Calculated properties

ZrV$_3$C$_4$ (space group Pmm2) was studied in optB86b-vdW (remark: doubtful: it includes the strain energy of another functional's geometry), where its E$_{form}$ equals -0.01 eV/atom.

Within DFT-PBEsol, Mg$_2$Hg$_2$ZnS$_5$ (space group R3m) ((11$\bar{2}$0) in-plane biaxial strain of -2.25%) is found to have a mean atomic volume of 22.5 Å³ per atom.

Within PET-OMat-S (machine-learned potential), LiTaIrAl (space group F$\bar{4}$3m) is found to have an E$_{form}$ of -0.69 eV/atom.

Within DFT-PBEsol, Nb$_8$Tl (space group Fmmm) (remark: without LO-TO splitting) is found to have an ω$_{max}$(Γ) of 225 1/cm.

Within SevenNet-0 (machine-learned potential), MgTaIrZn (space group F-43m) (remark: without LO-TO splitting) is found to have an ω$_{max}$(Γ) of 249 1/cm.

Nb2Ti2GeSi (space group P4mm) was studied in hybrid DFT (HSE06), where its mean atomic volume equals 15.9 Å³ per atom.

Within DFT (LDA), NbAu$_2$ (space group Immm) is found to have a density of states within about 0.2 eV of the Fermi energy of 0.587 states/eV per atom and a mean carrier speed at the Fermi energy of 3.818 10⁵ m/s.

Within DFT (r2SCAN), MgYPdAu (space group F$\bar{4}$3m) is found to have a density of states within about 0.2 eV of the Fermi energy of 0.555 states/eV per atom, a mean carrier speed at the Fermi energy of 7.037 10⁵ m/s, a free-carrier plasma energy averaged over all directions of 6.532 eV and a ⟨ρλ⟩ (orientational average) of 9.058 10⁻¹⁶ Ω m².

Measurements on Zn2SiO4 (willemite, R-3) find a static permittivity of 6.6 (ceramic, at microwave frequency). Zn$_2$SiO$_4$ (space group I$\bar{4}$2m) was studied in DFT (r2SCAN), where its static dielectric constant equals 6.5.

ordered InAs$_{0.2}$Sb$_{0.8}$ (space group R3m) was studied in hybrid DFT (HSE06), where its density of states within about 0.2 eV of the Fermi energy equals 0.026 states/eV per atom.

Experiment gives Zr3N4 (amorphous) a static permittivity of 36 (film, grown by atomic layer deposition). Within DFT (r2SCAN), Zr3N4 (space group C2/m) (remark: doubtful) is found to have a static dielectric constant of 50.8.

Within PET-OMat-S (machine-learned potential), Co5Ni (space group P4/mmm) is found to have an E$_{form}$ of 0.01 eV/atom.

Ge3Sn (space group R-3m) was studied in DFT-PBEsol (remark: without LO-TO splitting), where its ω$_{max}$(Γ) equals 269 1/cm.

Within DFT (LDA), CdPbTe$_2$ (space group R3m) (remark: doubtful: the result may owe much to the strain of another method's geometry) is found to have a calculated E$_{gap}$ of 0.69 eV.

Rb$_2$Ra$_2$S$_2$O (space group Cm) was studied in r²SCAN+D4, where its E$_{form}$ equals -1.79 eV/atom.

Within hybrid DFT (HSE06), LiAgGa$_2$S$_4$ (space group I$\bar{4}$2m) (+2.4% biaxial strain in (001), no Poisson relaxation) is found to have a calculated minimum direct energy gap of 2.349 eV, a ΔE vs. the undeformed cell of 9.558 meV per atom and a mean in-plane stress σ$_∥$ (positive = tensile) of 2.927 GPa.